Simulation summary

1. YSbSe3 [Pnma], neutral vacant antimony site: r2SCAN+rVV10 change in net magnetic moment per vacancy 0.00 μB
2. HfZn2O4 [P4122], neutral vacant zinc site: DFT (r2SCAN) change in net magnetic moment per vacancy 1.94 μB